Simulation summary

crystal & space group & case & method & remark & result \\
\hline
rhombohedral PtNi & R$\bar{3}$m, no. 166 & - & PBEsol & - & mass density 16.21 g cm⁻³; mean nearest-neighbour (NN) spacing 2.603 Å; lattice parameter along the a axis 2.677 Å; c-axis lattice parameter 12.56 Å; ⟨d⟩ from the Pt site to its 12 NNs 2.640 Å \\
rhombohedral AlBN$_{2}$ & R3m, no. 160 & +1% isotropic strain within the (0001) plane & PBE & doubtful & harmonic mean of the directional hole effective masses 0.684 m₀ \\